TlBiGe2N4 in I-4 by DFT-PBE (remark: doubtful) → electronic DOS in a window of about ±0.2 eV centered on the Fermi energy 0.220 states/eV per atom
Na2La2Ti3O10 in I4/mmm by DFT-r2SCAN → E_f -3.30 eV atom⁻¹
GaAl2AsSb2 in P3m1 by DFT-PBEsol → C33 114.0 GPa, C44 28.76 GPa
CoC2N2S2, two-dimensional crystal, biaxial in-plane strain ε = +2% by DFT (LDA) → magnetization M 0.14 μB per atom
NbWTe4 in Pmn2_1, +2.4% (100) biaxial strain, out-of-plane dimension fixed by PBE+D3(BJ) → electronic DOS in a window of about ±0.4 eV centered on the Fermi energy 0.401 states/eV per atom, average in-plane stress (tensile positive) 2.845 GPa
WSSe in P-3m1, -0.75% uniaxial strain along [11-20] by PBE+D3(BJ) → average Poisson strain 0.118 %
HgO in P3_221, -1.5% isotropic strain within the (0001) plane by GW (G0W0@PBE) → calculated direct band gap 2.128 eV
Zr4WSi5 in R-3m, pressurized to 2 GPa by MACE-MPA-0 (machine-learned potential) → V/N 18.4 Å³ per atom
Sc3BSn in Pm-3m by BLYP → lowest q = 0 optical phonon frequency ν_opt (minus sign if imaginary) 111.4 1/cm
ordered In0.25Ga0.75Se0.75S0.25 in P3m1 by r²SCAN+rVV10 → V/N 24.9 Å³ per atom
ordered CdSe0.5Te0.5 in P3m1 by bond-order (force field) → C44 18.58 GPa, νH 0.319, polycrystalline longitudinal sound velocity 3.394 km/s, transverse elastic wave velocity in the polycrystal 1.751 km/s, elastic Debye temperature θD 186.5 K
spherocobaltite (CoCO3) by DFT-PBE → transverse elastic wave velocity in the polycrystal 3.489 km/s, elastic Debye temperature θD 547.7 K
Ge2ZrTiO6 in Pmm2 by SevenNet-0 (machine-learned potential) (remark: without LO-TO splitting) → highest phonon wavenumber at q = 0 (without LO–TO splitting) 885 1/cm
SrScZnTaO6 in F-43m by MACE-MPA-0 (machine-learned potential) → V/N 12.7 Å³ per atom
ordered Cd0.5Zn0.5S0.75Se0.25 in P3m1, +1.5% isotropic strain within the (0001) plane by DFT-PBEsol → strain energy 3.410 meV per atom, average in-plane stress (tensile positive) 1.585 GPa
ordered Ba0.5Ca0.5HfO3 in I-42m, at the lattice parameters of SrCaHf2O6 by DFT-r2SCAN (remark: doubtful) → hole effective mass (harmonic mean over directions) 1.288 m_e